1. Ba₂AgAuO₄ in C2/m, no. 12: DFT-r2SCAN (remark: doubtful: the cell and its end members may not have kept one structure) energy relative to the composition-weighted average of BaAuO₂ and BaAgO₂ in their C2/m forms 52.29 meV per atom